First-principles data

Within rev-vdW-DF2, a single Mo-for-Rh substitution 0.8 Å deep in Si-terminated RhSi(011) (MnP prototype) (indexed with b < a < c) is found to have a Mo z-coordinate relative to the top atoms of the clean slab (positive towards vacuum) of -0.75 Å, a Mo off-centering distance of 0.04 Å, a r(Mo–nearest Si) of 2.44 Å, a r(Mo–nearest Rh) of 2.82 Å, a partial charge on Mo from Bader analysis of 0.28 e and a max. host atom displacement of 0.15 Å.

Within rev-vdW-DF2, substitutional Mo on one Si site 4.5 Å below the Si-terminated IrSi(011) surface (indexed with b < a < c) (remark: a whole plane shifted sideways, so it may depend on the slab's size) is found to have a Mo z-coordinate relative to the top atoms of the clean slab (positive towards vacuum) of -4.49 Å, a Mo off-centering distance of 0.54 Å, a r(Mo–nearest Ir) of 2.43 Å, a r(Mo–nearest Si) of 2.86 Å, a partial charge on Mo from Bader analysis of 1.06 e and a max. host atom displacement of 0.58 Å.

the Mo_Ni defect 2.1 Å beneath the Al/Ni-terminated (110) surface of NiAl was studied in rev-vdW-DF2, where its Mo z-coordinate relative to the top atoms of the clean slab (positive towards vacuum) equals -2.03 Å, its Mo off-centering distance equals 0.12 Å, its r(Mo–nearest Al) equals 2.56 Å, its r(Mo–nearest Ni) equals 2.79 Å, its partial charge on Mo from Bader analysis equals -1.87 e and its max. host atom displacement equals 0.16 Å.

Within rev-vdW-DF2, one molybdenum atom incorporated on the nickel sublattice of NiSi at 5.0 Å below the Ni/Si-terminated (010) face (indexed with b < a < c) is found to have a Mo z-coordinate relative to the top atoms of the clean slab (positive towards vacuum) of -4.90 Å, a Mo off-centering distance of 0.18 Å, a r(Mo–nearest Si) of 2.37 Å, a r(Mo–nearest Ni) of 2.68 Å, a partial charge on Mo from Bader analysis of 0.04 e and a max. host atom displacement of 0.21 Å.